Simulation summary

At the GFN1-xTB (tight binding) level, monoclinic ordered AlAs₀.₇₅Sb₀.₂₅ (space group #8) (biaxially strained by -0.5% in the (010) plane) shows an E(ε) − E(0) of 0.378 meV/atom and a ⟨σ∥⟩ (tension positive) of -0.553 GPa.